Within r2SCAN meta-GGA, GaNi2Er6 [Immm] is found to have an unscreened free-electron (Drude) plasma energy of 1.81 eV, a smallest principal Drude plasma energy ħω_p of 1.63 eV, a lowest volume plasmon energy E_p of 13.58 eV, a quasi-static Q_LSPR (−ε_1/ε_2) at 633 nm of 0.17, a solar absorptance at zero transmittance of 42 % and a visible light transmittance of a 10 nm film of 26 %.
InSc3O2 [Pmmn] was studied in r2SCAN meta-GGA, where its absorption cross section per unit volume of a small sphere in water from 400 to 700 nm equals 17 μm²/μm³ and its absorption cross section per unit volume of a small sphere in water from 700 to 1350 nm equals 5.0 μm²/μm³.
Within r2SCAN meta-GGA, NaSrSn2 [Cmcm] is found to have a formation energy per atom of -0.52 eV/atom.
Within r2SCAN meta-GGA, the 193Ir Mössbauer spectrum of IrRhY [Imma] is found to have a δ_IS (Ir, rel. to Ir metal) of 1.29 mm/s.